When La2Cu3AgGa4 (space group P-4m2) is calculated with r²SCAN, the states at the Fermi level per eV per atom of its element (La 5d) is 1.08, the states at the Fermi level per eV per atom of its element (La 4f) is 0.094, the states at the Fermi level per eV per atom of its element (Cu 3d) is 0.16, the states at the Fermi level per eV per atom of its element (Ag 4d) is 0.10, the states at the Fermi level per eV per atom of its element (Ga 4s) is 0.043 and the states at the Fermi level per eV per atom of its element (Ga 4p) is 0.63.

We ran r²SCAN on Sc14ZrAl (space group Amm2) and found that its states at the Fermi level per eV per atom of its element (Sc 3d) is 0.84, its states at the Fermi level per eV per atom of its element (Zr 4d) is 1.23 and its states at the Fermi level per eV per atom of its element (Al 3p) is 0.28.

When Ag3Bi (space group P63/mmc) is calculated with r²SCAN, the states at the Fermi level per eV per atom of its element (Ag 4d) is 0.041, the states at the Fermi level per eV per atom of its element (Bi 6s) is 0.037 and the states at the Fermi level per eV per atom of its element (Bi 6p) is 0.54.

When Ba2RhZn (space group R3m) is calculated with r2SCAN+rVV10, the states at the Fermi level per eV per atom of its element (Ba 5d) is 0.71, the states at the Fermi level per eV per atom of its element (Rh 4d) is 0.46 and the states at the Fermi level per eV per atom of its element (Zn 3d) is 0.014.

When ScRh2Sn (space group P4/mmm) is calculated with r²SCAN, the states at the Fermi level per eV per atom of its element (Sc 3d) is 0.33, the states at the Fermi level per eV per atom of its element (Rh 4d) is 0.36, the states at the Fermi level per eV per atom of its element (Sn 5s) is 0.095 and the states at the Fermi level per eV per atom of its element (Sn 5p) is 0.23.

When TaNiP (space group Pnma) is calculated with r²SCAN, the states at the Fermi level per eV per atom of its element (Ta 5d) is 0.20, the states at the Fermi level per eV per atom of its element (Ni 3d) is 0.13 and the states at the Fermi level per eV per atom of its element (P 3p) is 0.043.

When SnVSe4 (space group C2/m) is calculated with r2SCAN+rVV10, the states at the Fermi level per eV per atom of its element (Sn 5s) is 0.063, the states at the Fermi level per eV per atom of its element (Sn 5p) is 0.070, the states at the Fermi level per eV per atom of its element (V 3d) is 1.55 and the states at the Fermi level per eV per atom of its element (Se 4p) is 0.42.

When La2MgIr2 (space group Immm) is calculated with r²SCAN, the states at the Fermi level per eV per atom of its element (La 5d) is 0.78, the states at the Fermi level per eV per atom of its element (La 4f) is 0.068 and the states at the Fermi level per eV per atom of its element (Ir 5d) is 0.32.